1. HfSnS2Se2 (space group P3m1): LAK (remark: doubtful: it includes the strain energy of another functional's geometry) heat of formation -1.0 eV per atom